{"compound": "Sc2AsSe", "space_group": "P63/mmc", "method": "PBEsol", "density of states within about 0.2 eV of the Fermi energy [states/eV per atom]": 0.477, "Voigt–Reuss–Hill shear modulus [GPa]": 59.30, "polycrystalline Young's modulus (Hill) [GPa]": 146.1, "c11 [GPa]": 152.1, "c12 [GPa]": 51.62, "c13 [GPa]": 61.71}
{"compound": "monoclinic FeCoSn2Si2 (iron cobalt tin silicide)", "space_group": "C2", "method": "WC", "remark": "doubtful: it includes the strain energy of another functional's geometry", "excess enthalpy over a mechanical mixture of I422 FeCoSn4 and I422 FeCoSi4 [meV per atom]": 141.0}
{"compound": "trigonal Mg-Ir-Sn compound MgIr2Sn2", "space_group": "P-3m1", "method": "r2SCAN+SOC", "volume [Å³ per atom]": 18.8}
{"compound": "triclinic Hf2SSe4SnTe", "space_group": "P1", "method": "rVV10", "ΔEf [eV per atom]": -0.89}
{"compound": "δ′-dititanium nitride", "system": "biaxially strained by +1% in the (001) plane", "method": "PBEsol", "remark": "without LO-TO splitting", "highest phonon wavenumber at q = 0 (without LO–TO splitting) [cm⁻¹]": 657}
{"compound": "CsBr", "space_group": "P63/mmc", "method": "PET-OMAD-S (machine-learned potential)", "volume [Å³ per atom]": 46.2}
{"compound": "In2Al2P3Sb", "space_group": "R3m", "system": "+2% biaxial strain in the (11-20) plane", "method": "LDA", "volume [Å³ per atom]": 25.1}
{"compound": "rhombohedral BBa2HN2", "space_group": "R-3m", "method": "M06-SX", "calculated band gap [eV]": 3.77}